Computed values

mBEEF gives the (010) surface of HgCd₂Te₃ (Cc) (20.7 Å thick film) a CBM depth below vacuum of 4.63 eV.
rev-vdW-DF2 gives neutral tellurium on the tin site in SnHfSe₂Te₂ (P-3m1) (24-atom supercell) a density of states N(E) averaged over approximately EF ± 0.4 eV of 0.183 states/eV per atom.